{"formula": "MnFePtNi intermetallic", "sg": "Pmmm", "case": "under biaxial strain of -2.4% in the (001) plane, other dimensions fixed", "xc": "MACE-MPA-0 (machine-learned potential)", "energy relative to the unstrained cell [meV/atom]": 17.96, "mean in-plane stress, positive in tension [GPa]": -9.582}
{"formula": "Ti5Nb intermetallic", "sg": "Pmm2", "case": "biaxially strained by -3% in the (001) plane", "xc": "PET-OMAD-S (machine-learned potential)", "energy relative to the unstrained cell [meV/atom]": 21.07, "mean in-plane stress, positive in tension [GPa]": -6.942}
{"formula": "In2BSbAs2", "sg": "Imm2", "case": "biaxially strained by -1.5% in the (001) plane", "xc": "LDA", "energy relative to the unstrained cell [meV/atom]": 3.801, "mean in-plane stress, positive in tension [GPa]": -1.724}
{"formula": "zinc-blende CdTe", "sg": "F-43m", "case": "uniaxially strained by +0.5% along [001]", "xc": "Stillinger-Weber (force field)", "energy relative to the unstrained cell [meV/atom]": 0.087, "uniaxial stress, positive in tension [GPa]": 0.162}